Task: estimate the DFT (PBEsol) result for ordered GaP0.2As0.8 (space group #119).
Answer: me* 0.04 m₀

Q: What does DFT (PBEsol) give for MgZnSi2N4 (space group Pc) (+2.4% uniaxial strain along [010])?
A: The me* is 0.33 m₀.

Q: What does DFT (PBE) give for ordered CdS0.75Se0.25 (space group #215) (-2% [110] uniaxial strain)?
A: The me* is 0.10 m₀.

Task: estimate the DFT (PBEsol) result for ordered ZnS0.5Se0.5 (space group #8) (ε_biax = -1% in the (100) plane).
Answer: me* 0.13 m₀

Task: estimate the PBE+D3 result for KBiO2 (space group R-3m) (at 2.5 GPa).
Answer: me* 0.33 m₀

Task: estimate the DFT (PBE) result for potassium tetrafluorogallate (space group #119).
Answer: me* 0.71 m₀

Q: What does DFT (PBEsol) give for AlGa5P6 (space group #8) (ε_biax = -2% in the (001) plane) (remark: doubtful)?
A: The me* is 0.35 m₀.

Task: estimate the DFT (PBE) result for InAlN2 (space group Pna21) (-1% uniaxial strain along [010]).
Answer: me* 0.18 m₀

Task: estimate the DFT (PBEsol) result for Cs2LiInCl6 (space group P4/mmm) (+0.8% biaxial strain in the (001) plane) (remark: doubtful: the differences between the cells may be largely numerical noise or rounding).
Answer: me* 0.61 m₀

Task: estimate the DFT (r2SCAN) result for a sheet of Al2SeS (-2% biaxial strain in its plane) (remark: doubtful).
Answer: me* 0.51 m₀

Task: estimate the DFT (PBE) result for ordered In0.5Sc0.5N (space group #12) (remark: doubtful).
Answer: me* 0.18 m₀

Q: What does revPBE+D3(BJ) give for aluminum nitride (ε_biax = -0.5% in the (10-10) plane)?
A: The me* is 0.33 m₀.

Q: What does DFT (LDA) give for SnTiPb2O6 (space group #25) ([100]–[001] shear strain: +3.38%) (remark: doubtful)?
A: The me* is 0.67 m₀.

Q: What does DFT (PBEsol) give for a 2D sheet of Sn3Se4S2 (in-plane uniaxial ε = -2%, ⊥ shortest lattice translation)?
A: The me* is 0.33 m₀.

Q: What does DFT (r2SCAN) give for Sn3ZrC4 (space group #215) (+1.5% [001] uniaxial strain)?
A: The me* is 0.40 m₀.

Task: estimate the DFT (PBE) result for TeCrO6 (space group #6).
Answer: me* 0.97 m₀

Q: What does rSCAN give for lanthanum indate (space group #156)?
A: The me* is 0.31 m₀.

Q: What does GLLB-SC give for matlockite (PbFCl) (space group P4/nmm) (at 6 GPa)?
A: The me* is 0.43 m₀.

Task: estimate the PBE+D3(BJ) result for InGa3Se2S2 (space group P3m1).
Answer: me* 0.14 m₀

Q: What does optB88-vdW give for ordered Sc0.5Al0.5N (space group #166)?
A: The me* is 0.39 m₀.

Task: estimate the DFT (LDA) result for In4Se3S (space group P3m1) (remark: doubtful: the gap is so narrow that the bands may be inverted).
Answer: me* 0.06 m₀

Q: What does DFT (PBEsol) give for Sc2O3 (space group P-3m1)?
A: The me* is 0.92 m₀.

Task: estimate the DFT (r2SCAN) result for LaYAl2O6 (space group I-42m) (at 1.5 GPa).
Answer: me* 0.62 m₀

Q: What does DFT (PBEsol) give for ScAlO3 (space group C2/m)?
A: The me* is 1.31 m₀.